DFT results

PET-MAD-S 1.6 (machine-learned potential) predicts that ZrRuSb (space group F-43m) has a volume of 21 Å³/atom.